Simulation summary

bare TiN(100), tricarbonyl(trimethylenemethane)ruthenium adsorbed on a full inhibitor layer of butylamine (bound by BuNH2 → C4H10N* + ½ H2; 5.6 per nm²), less one molecule per cell,, 1.78 nm² cell
functional: transition-state theory on rev-vdW-DF2//r²SCAN+rVV10
remark: not checked against measurements; its electronic state is in doubt; with estimated vibrations
k_B T² d ln k_des/dT for molecular desorption at 250 °C: 0.52 eV
log10 of the rate coefficient for molecular desorption in s⁻¹ at 150 °C: 11.3
log10 of the rate coefficient for molecular desorption in s⁻¹ at 250 °C: 12.6

W2N (fcc metal with ordered N in half of its octahedral holes)(001) / bcc W(110) junction, layers listed bottom to top, 3:8 commensurate supercell, up to 2.3% strain, close-packed directions misaligned by 8° between successive crystals
functional: DFT (r2SCAN)
remark: this method missed its lab check; an idealized interface; it has moments that may be an artifact; a lower structure may exist
adhesion work W_a of W on underlying W2N: 5.05 J/m2

amorphous Ga-Zn oxide (Ga:Zn = 1:5), O atom (bonded to 1 Ga and 2 Zn at 1.85 to 1.91 Å), defect-free, quenched sample 2
functional: HSE06 on r²SCAN geometries
remark: such values missed their lab check; a learned potential made the glass
electric quadrupole coupling constant C_Q of the O-17 nucleus: 5.40 MHz

gaseous MoCpH(CO)2, name: dicarbonyl(cyclopentadienyl)hydridomolybdenum
functional: ωB97M-V//ωB97X-D3(BJ)
remark: a ground state's spin is unsure
ΔE(singlet → triplet) excluding zero-point energy: 0.12 eV

amorphous InGaZnO_x (In/Ga/Zn molar ratio 1/1/4), O atom (bonded to 1 Ga and 2 Zn; 3.99 Å from the defect) at an O vacancy (charge 0; the missing O was bonded to 1 In and 3 Zn; nearest metals Zn at 1.5 Å, Zn at 1.7 Å, In at 1.9 Å, Zn at 2.5 Å and Zn at 3.6 Å)
functional: HSE06 on r²SCAN geometries
remark: such values missed their lab check; a learned potential made the glass
electric quadrupole coupling constant C_Q of the O-17 nucleus: 5.53 MHz

Si dangling bond (back-bonded to two Ge and one Si) near the HfO2/SiO2/Si0.75Ge0.25(001) interface with Si0.75Ge0.25 strained to Si, 0.6 Å into the Si0.75Ge0.25 from interface 4, the lower (001) face of Si0.75Ge0.25 against SiO2, total charge 0, reaction: Si• + NH3 → Si-NH2 + H
functional: RPBE + transition-state theory with a kT/h prefactor
remark: one path at one site in one model; the bonds that change differ from those named; the released atom ends up bonded, not free; not checked against measurements
lg(k_f/s⁻¹), ZPE-corrected, at 125 °C: 0.2
lg(k_f/s⁻¹), ZPE-corrected, at 400 °C: 5.6
log10 k_r (s⁻¹, ZPE-corrected, T = 125 °C): 8.4
log10 k_r (s⁻¹, ZPE-corrected, T = 400 °C): 10.5

coherent epitaxial Ag film on Zr(0001)
functional: r²SCAN+rVV10
equibiaxial mismatch strain ε_xx = ε_yy relative to the film's own fcc (111) (tensile > 0): 12.2 %

the gas-phase reaction HN(CH3)2 + Si(OH)3(Si(OH)3) → SiH(OH)3 + Si(OH)3(N(CH3)2), second reactant: a molecular model of an oxygen vacancy, which is an Si-Si bond; surface modeled: silica
functional: ωB97X-D3(BJ)
entropy change of the reaction at 298 K and 1 bar: 14.1 J/(mol K)
ZPE correction to ΔH_rxn: -5.7 kJ mol⁻¹